Simulation summary

In-site-doped InAs (F-43m) with 5.6×10²⁰ Be atoms per cm³ (3.12% of that sublattice), periodic array of neutral dopants, at the undoped r2SCAN+rVV10 lattice, no spin-orbit coupling | r2SCAN (remark: not checked against measurements) | Fermi level below the valence band edge (undoped host with as many holes in rigid bands) 0.182 eV | density of states at the Fermi level (undoped host with as many holes in rigid bands) 4.7e+21 per eV per cm³
2H-WSe2:Ta (P63/mmc, [Ta] = 5.0×10²⁰ cm⁻³, 3.12% of W sites), bulk layered crystal, periodic array of neutral dopants, at the undoped r2SCAN+rVV10 lattice, no spin-orbit coupling | LAK on r2SCAN+rVV10 geometries (remark: not checked against measurements; the sampled k-points may miss some valleys) | Fermi level below the valence band edge 0.232 eV | Fermi level below the conduction band edge 1.397 eV
As-site-doped GaAs (F-43m) with 8.1×10²⁰ Si atoms per cm³ (3.7% of that sublattice), periodic array of neutral dopants, at the undoped r2SCAN lattice, no spin-orbit coupling | HSE06 on r2SCAN geometries (remark: not checked against measurements) | Fermi level below the valence band edge (undoped host with as many holes in jellium) 0.264 eV
GaN:Cd (P6_3mc, N_Cd = 9.2×10²⁰ cm⁻³, substitutional on 2.08% of the Ga sublattice), periodic array of neutral dopants, at the undoped r2SCAN lattice, no spin-orbit coupling | LAK on r2SCAN geometries (remark: not checked against measurements) | Fermi level below the valence band edge (undoped host with as many holes in rigid bands) 0.133 eV | density of states at the Fermi level (undoped host with as many holes in rigid bands) 1.1e+22 per eV per cm³
2H-WS2:As (P63/mmc, [As] = 7.7×10²⁰ cm⁻³, 2.08% of S sites), bulk layered crystal, periodic array of neutral dopants, at the undoped r2SCAN+rVV10 lattice, no spin-orbit coupling | r2SCAN on r2SCAN+rVV10 geometries (remark: not checked against measurements) | Fermi level below the valence band edge (undoped host with as many holes in jellium) 0.423 eV
Tl-doped SiGe (F-43m, 6.25% of Si sites substituted, 1.5×10²¹ cm⁻³), ordered alloy, periodic array of neutral dopants, at the undoped r2SCAN lattice, no spin-orbit coupling | r2SCAN (remark: not checked against measurements) | Fermi level below the valence band edge (undoped host with as many holes in rigid bands) 0.451 eV | density of states at the Fermi level (undoped host with as many holes in rigid bands) 5.5e+21 per eV per cm³
GaAs (F-43m) with Cd on 6.25% of the Ga sites (1.4×10²¹ cm⁻³), periodic array of neutral dopants, at the undoped r2SCAN lattice, no spin-orbit coupling | LAK on r2SCAN geometries (remark: not checked against measurements) | Fermi level below the valence band edge (undoped host with as many holes in jellium) 0.340 eV
As-site-doped InAs (F-43m) with 2.8×10²⁰ C atoms per cm³ (1.56% of that sublattice), periodic array of neutral dopants, at the undoped r2SCAN+rVV10 lattice, no spin-orbit coupling | TASK on r2SCAN geometries (remark: not checked against measurements) | Fermi level below the valence band edge (undoped host with as many holes in rigid bands) 0.119 eV | density of states at the Fermi level (undoped host with as many holes in rigid bands) 3.6e+21 per eV per cm³
2H-WS2 (P63/mmc) with Ta on 4.17% of the W sites (7.7×10²⁰ cm⁻³), bulk layered crystal, periodic array of neutral dopants, at the undoped r2SCAN+rVV10 lattice, no spin-orbit coupling | LAK on r2SCAN+rVV10 geometries (remark: not checked against measurements) | Fermi level below the valence band edge (undoped host with as many holes in jellium) 0.437 eV
2H-MoS2 (P63/mmc) with V on 4.17% of the Mo sites (7.7×10²⁰ cm⁻³), bulk layered crystal, periodic array of neutral dopants, at the undoped r2SCAN+rVV10 lattice, no spin-orbit coupling | LAK on r2SCAN+rVV10 geometries (remark: not checked against measurements) | Fermi level below the valence band edge 0.353 eV | Fermi level below the conduction band edge 1.380 eV
In-site-doped InAs (F-43m) with 6.6×10²⁰ Zn atoms per cm³ (3.7% of that sublattice), periodic array of neutral dopants, at the undoped r2SCAN+rVV10 lattice, no spin-orbit coupling | HSE06 on r2SCAN geometries (remark: not checked against measurements) | Fermi level below the valence band edge 0.213 eV | Fermi level below the conduction band edge 0.596 eV
Ge-site-doped SiGe (F-43m) with 2.2×10²⁰ Al atoms per cm³ (0.926% of that sublattice), ordered alloy, periodic array of neutral dopants, at the undoped r2SCAN lattice, no spin-orbit coupling | LAK on r2SCAN geometries (remark: not checked against measurements) | Fermi level below the valence band edge (undoped host with as many holes in jellium) 0.134 eV